Calculated properties

Within rev-vdW-DF2, the band of the Si-O stretch of O bonded to Ru and Si (one mode per cell) at the reacting site before the step O-H* + O-Ru(C5H5)* → (O)2Ru* + CpH (earlier: RuCp2 binds at O-H and loses Cp as CpH) on a-SiO<sub>2</sub> surface at a coverage of 4.1 OH/nm² (cell area 1.5 nm²) (remark: not checked against measurements; one small patch, and a learned potential made the glass) is found to have an absolute IR intensity A per cell (E-field perpendicular to the surface) of 65 km/mol.